{"compound": "ZrHf3N2", "space_group": "Amm2, no. 38", "system": "(100) biaxial strain, ε = +0.75%", "method": "DFT-PBE", "maximum distance from N to its first-shell neighbors [Å]": 2.290, "perpendicular strain ε⊥ along the (100) normal [%]": -0.378}
{"compound": "Ge2Sb2Te5", "space_group": "Cm, no. 8", "system": "(100) biaxial strain, ε = +3.6%", "method": "DFT-r2SCAN", "remark": "doubtful", "maximum distance from Te to its first-shell neighbors [Å]": 3.471}
{"compound": "AlGa5N6", "space_group": "P3m1, no. 156", "system": "(0001) biaxial strain, ε = -1.2%", "method": "MACE-MPA-0 (machine-learned potential)", "mean atomic volume [Å³/atom]": 11.3}
{"compound": "Mo3WS8", "space_group": "Imm2, no. 44", "system": "+0.75% axial strain in the [100] direction", "method": "PBE+D3(BJ)", "remark": "doubtful", "electron effective mass [m₀]": 0.59}